First-principles data

[r²SCAN molecular dynamics] rearranged form of amorphous SiO2 with F, one impact of a neutral 25 eV Ar atom, incident along the normal, on a line that passes 0.56 Å from F 1.4 Å below the top and 0.92 Å from Si 2.3 Å below the top, slab at 0 K (remark: not checked against measurements; the total energy wasn't well conserved; one trajectory, not a mean; a learned potential made the glass): kinetic energy of the scattered Ar = 0.60 eV, ratio of outgoing to incoming kinetic energy for scattered argon = 2.4 %
[r²SCAN+rVV10] SiCl4 on pristine TiN(111) with an outermost Ti layer, coverage 1.08 per nm², intact (remark: the slab's magnetism is unchecked; the slab's magnetism is probably much exaggerated; at best metastable, as a reacted form is lower in r2SCAN+rVV10): q_ads (Bader, net) = -0.45 e, adsorbate-induced work-function shift, Δφ = -0.92 eV, absolute Hirshfeld spin moment of the adsorbate = 0.34 Bohr magnetons
[HSE06 on r²SCAN geometries] amorphous InGaZnO4 of low density (5.53 g/cm³), O atom (neighbours Ga at 1.92 Å (which has 3 O), Zn at 1.99 Å (4 O), Zn at 2.13 Å (4 O), In at 2.25 Å (4 O); 2.93 Å from the defect) at an O vacancy holding one H (charge 0; as H on metal; the missing O was bonded to 2 In and 1 Ga; nearest metals Ga at 1.7 Å, In at 2.6 Å, Ga at 2.9 Å, Zn at 3.2 Å and Ga at 3.5 Å) (remark: a learned potential made the glass; it may ionize in a larger cell; this form is never the stable one in HSE06): s-channel spin population in the atom's projector augmented-wave sphere = 0.013 electrons, p contribution to the atom's net spin in its projector augmented-wave (PAW) sphere = 0.058 electrons
[r2SCAN] Si dangling bond with back-bonds to two Si and one O near the interface between SiO2 and Si0.75Ge0.25(001) pseudomorphic to Si, 0.7 Å into the Si0.75Ge0.25 from interface 2, total charge 0, reaction: Si-H + HF → Si-F + H2 (remark: one path at one site in one model; an end point may not be fully relaxed; the products have a lower arrangement; not checked against measurements): final-state energy E_FS measured from the neutral passivated site and gas-phase HF at infinite separation = -0.25 eV
[harmonic transition-state theory on rev-vdW-DF2] CH2CCH2 + O → CH2CCH + OH reaction with all species adsorbed on Mo(321) (remark: this method missed its lab check on barriers): log10(k_f/s⁻¹) at 200 °C, per site at unit coverages = 2.0, log10(k_f/s⁻¹) at 300 °C, per site at unit coverages = 4.0, log10(k_f/s⁻¹) at 400 °C, per site at unit coverages = 5.3, log10 of the reverse reaction rate per site in s⁻¹ at unit coverages and 300 °C = 3.8
[DD-PBE0 on HSE06 geometries] wurtzite GaN (P63mc), Ga on N's site, charge +2, spin 1, about C3v symmetry, nucleus: Ga with 4 N at 1.92 to 1.95 Å, 5.01 Å from the atom with the most spin, mean of 6 alike: C_Q(⁶⁹Ga) = -9.42 MHz, Voronoi atomic spin population ρ = 0.008 electrons
[r2SCAN] cubic Si (Fd-3m), Bi on Si's site at the Lomer edge dislocation, Burgers vector 1/2⟨110⟩, line along ⟨110⟩, glide plane (001), core structure: 5/7 ring, one defect per 15.4 Å of line (remark: not checked against measurements; the crystal between the cell's cores is strongly sheared): ε(+1/0) − E_VBM,bulk at the core = 0.36 eV
[RPBE on r²SCAN+rVV10 geometries] a shorted capacitor of wurtzite Al0.67Sc0.33N (0001) between Pt(111) electrodes, 8 cation planes thick, ordered alloy with zigzag chains of the rarer cation, fcc Pt strained to fit the film, abrupt single-domain model, with 1/3 N added for each outermost cation at its top interface (remark: not checked against measurements): change in mean electron barrier of both interfaces on polarization reversal (P_up − P_down) = -0.19 eV, ΔE (P_up state minus P_down state) = -0.26 J m⁻²
[r²SCAN-D4//ωB97X-D3(BJ)] gas-phase dissociative electron attachment e⁻ + TeMeCl → TeCl + CH3⁻ (remark: not checked against measurements): reaction threshold energy from thermochemistry at 0 K = 2.17 eV
[optB88-vdW//rev-vdW-DF2] SiH3SiHSiH3 adsorbed on Si-terminated CoSi2(111) precovered with 6.3 CH2CHCH2 per nm², 1.12 nm² cell (remark: the same calculation in rev-vdW-DF2 missed its lab check on clean surfaces; the surface itself rearranges; an adsorbed state may be short-lived; the search may have missed a lower arrangement of the layer): ΔE_f [SiH4(g)/H2(g) reference] = 0.94 eV
[ωB97M-V//ωB97X-D3(BJ)] SiCl(NH2)⁺ + Cl + 2e⁻ channel in electron ionization of gaseous SiCl2(NH2) (remark: not checked against measurements): reaction threshold energy from thermochemistry at 0 K = 11.60 eV
[DD-RSH-CAM] polar orthorhombic ZrO2, C substitutional on Zr (C_Zr): (0/−2) thermodynamic transition level above the valence band edge = 5.02 eV, (0/−2) thermodynamic transition level below the conduction band edge = 1.45 eV
[LDA] wurtzite Al0.67Sc0.33N with 4.17% Lu on the cation sublattice, stress-free, one quasi-random Al30Sc16Lu2N48 cell (remark: the same calculation in HSE06 missed its lab check): calculated band gap (counting any defect levels) = 3.11 eV
[ωB97M-V without VV10//ωB97X-D3(BJ)] gaseous HfCl2(OMe), name: dichloro(methoxo)hafnium: μ = 3.15 D
[r²SCAN+rVV10//rev-vdW-DF2] the reaction CH3NC(CH3)NC* + O* → CH2NC(CH3)NC* + OH* on Rh(111) (remark: the same calculation in rev-vdW-DF2 missed its lab check; the slab's lower magnetic state isn't used): ΔE‡ from the separately adsorbed reactants = 1.32 eV
[r²SCAN ΔSCF on r²SCAN+rVV10 geometries] bare m-HfO2(-111) surface, N atom (in H6NSi2; bonded to 2 Si, and to Hf of the surface) of reacted trisilylamine (split into SiH3 (on O) and H6NSi2 (on Hf)), coverage 0.76 per nm² (remark: not checked against measurements; other products may be lower): N 1s core-level shift with respect to N bound to 3 Si atoms in gaseous SiH3(NSi2H6) = -1.96 eV, N 1s CLS in the initial-state approximation, relative to N bonded to 3 Si in an isolated SiH3(NSi2H6) molecule = -0.41 eV, final-state relaxation contribution to the N 1s chemical shift from nitrogen bonded to 3 silicon atoms in the free SiH3(NSi2H6) molecule = -1.55 eV
[rev-vdW-DF2] HfCp(NMe2)3 adsorbed on bare C54-TiSi2(001), coverage 0.64 per nm², intact (remark: partly dissociated, with a bond stretched by over 18%; the thin slab distorts; the surface is metastable, as it has a lower form): length of the shortest adsorbate-to-surface N-Ti bond = 2.19 Å
[r²SCAN+rVV10//rev-vdW-DF2] the reaction AlCl* → Al* + Cl* on Al/Rh-terminated RhAl(110) (remark: the same calculation in rev-vdW-DF2 missed its lab check): activation energy (E_a) relative to the adsorbed reactant state = 1.05 eV, energy of the activated complex relative to the reactant in the gas phase = -2.51 eV
[TASK on r²SCAN geometries] crystalline Si3Ge (P-4m2) with 2.5×10²⁰ cm⁻³ of In impurities at 0.694% Si-site occupancy, ordered alloy, periodic array of neutral dopants, site beside 2 Si and 2 Ge, at the undoped r2SCAN lattice, site symmetry mm2, no spin-orbit coupling (remark: the same calculation in HSE06 missed its lab check; another form is close in energy, and other methods may prefer it): m_opt,c of the pristine host under rigid-band hole doping to the same carrier concentration = 0.284 mₑ, hole optical effective mass perpendicular to c from the rigid bands of the pristine host at equal carrier density = 0.287 mₑ
[r2SCAN] wurtzite ZnO (P63mc), Cu–vacancy defect pair (Cu_Zn–V_O), in its lowest form at each charge (remark: not checked against measurements): relaxation volume for q = -1, E_F at the VBM = -12.8 Å3, relaxation volume at charge -1, Fermi level at the bottom of the conduction band = -14.4 Å3, dE_f/dε_∥ ((001) biaxial strain, tension positive, charge state -1, E_F = E_VBM) = 151 meV/%, minimum ∂E_form/∂ε over orientations, uniaxial tension along [100] with lateral relaxation, charge state -1, Fermi level at E_v = 28 meV/%, formation energy change per unit tensile strain under [100] uniaxial stress, highest value over orientations, q = -1, E_F at the valence band maximum = 46 meV/%
[HSE06-D3//r²SCAN+rVV10] AlMe2Cl adsorbed on β-Si3N4(0001) with 6.0 NH2 and 6.0 NH per nm², coverage 0.67 per nm², intact (remark: not checked against measurements): adsorption energy relative to half a free dimethylaluminum chloride molecule, [AlMe2Cl]2 = -1.19 eV
[HSE06+rVV10 on r²SCAN+rVV10 geometries] one Ag atom on free-standing monolayer GaS with one S vacancy in the upper face, where it lands from above, in a periodic sheet of 63 atoms: energy of the highest occupied state referenced to the atom-side vacuum level = -4.67 eV, ε_LUMO relative to E_vac on the atom's side = -3.81 eV
[DD-RSH-CAM] 3C-SiC (F-43m), Sc on Si's site (remark: less sure for a partly filled d or f shell; this method missed its lab check): (0/−1) thermodynamic transition level above the valence band edge = 0.73 eV, (0/−1) thermodynamic transition level below the conduction band edge = 1.72 eV [expt.: SiC (6H, P63mc): defect level above the valence band = 0.24 eV (for Sc, acceptor), defect level above the valence band = 0.24 eV (for Sc, acceptor, first of two levels, thermal ionisation energy)]
[r2SCAN] indium gallium oxide (amorphous, 1 In per 5 Ga), O atom (bonded to 1 In and 2 Ga; 2.64 Å from the defect) at an O vacancy holding one H (charge -1; as H on metal; the missing O was bonded to 3 Ga; nearest metals Ga at 1.6 Å, In at 1.8 Å, Ga at 2.1 Å, Ga at 3.1 Å and Ga at 3.4 Å) (remark: not checked against measurements; a learned potential made the glass; metals trap two of the electrons, and in HSE06 such forms are almost never as stable as charge +1; without the cell's charged background, about 0.2 eV higher per unit of positive charge; with the core hole its sign may differ): initial-state O 1s core-level binding energy shift relative to the O average in the defect-free film = -0.41 eV, O 1s binding energy shift in the initial-state approximation, relative to the same atom without the defect = 0.17 eV
[r²SCAN+rVV10] one Ni atom on free-standing monolayer 1H-WS2 with a vacancy of one W and all its six S neighbours (remark: not checked against measurements; the empty opening is metastable; the atom falls into the opening, which then holds it; leaving the opening costs more): penetration barrier through the sheet from the landing site = 0.00 eV
[PBEsol ΔSCF on r²SCAN+rVV10 geometries] Ru(0001)-(2×2) with 0.25 ML of O in hcp sites, O atom (bonded to C, and to Ru of the surface; one of 3 alike) of intact adsorbed tricarbonyl(2,3-dimethylbutadiene)ruthenium, coverage 0.99 per nm² (remark: its lab check passed, but had no case like this; at best metastable, as a reacted form is lower): Fermi-referenced O 1s XPS binding energy calibrated to a single measured peak = 531.27 eV
[RPBE on rescaled rev-vdW-DF2 geometries] Br-doped W(100) (one substitutional dopant, site 3.1 Å below the surface) (remark: the same calculation in rev-vdW-DF2 missed its lab check on pure metals; reference state: run without spin, though it may be magnetic): E_seg (vs. equivalent site 4.6 Å deep, negative when this site is preferred) = -0.56 eV
[scalar-relativistic CCSD(T)] single gas-phase pair of neutral N and Tl atoms, lowest electronic state found, relative to the separate atoms (remark: not checked against measurements): interatomic potential at 0.5 Å = 903.9 eV, interatomic potential at 0.6 Å = 503.2 eV, interatomic potential at 0.7 Å = 289.6 eV
[LDA] 5-layer stack of MoS2 in AbA CaC AbA BcB CaC stacking, sites lettered from the bottom, anions in capitals (remark: not checked against measurements): calculated band gap = 0.76 eV
[r2SCAN] amorphous In-Ga-Zn oxide (In:Ga:Zn = 4:2:3), O atom (bonded to 1 In, 1 Ga and 2 Zn; to 2 In and 2 Zn without the defect; 2.65 Å from the defect) at an O vacancy (charge +2; the missing O was bonded to 1 In, 1 Ga and 1 Zn; nearest metals Zn at 2.2 Å, In at 2.2 Å, Ga at 2.3 Å, Zn at 3.3 Å and In at 3.4 Å) (remark: not checked against measurements; a learned potential made the glass; without the cell's charged background, about 0.2 eV higher per unit of positive charge; with the core hole its sign may differ): initial-state O 1s core-level binding energy shift relative to the O average in the defect-free film = 0.76 eV, O 1s binding energy shift in the initial-state approximation, relative to the same atom without the defect = 0.71 eV
[r²SCAN+rVV10] polar Pca2₁ ZrO2 with cation-site fractions of 3.12% La and 3.12% Nb, stress-free, one quasi-random Zr30LaNbO64 cell, uniform polarization reversal with the polar and spacer layers swapping roles (remark: not checked against measurements): relative energy of the reversed state (initial state = 0, dopants not redistributed) = 0.4 meV per formula unit, half the switched polarization along c = 52.6 μC cm⁻²
[B2GP-PLYP-D3(BJ)//ωB97X-D3(BJ)] electron-impact dissociative attachment of SbHBr2 gas forming SbBr2 and H⁻ (remark: not checked against measurements): reaction threshold energy from thermochemistry at 0 K = 1.96 eV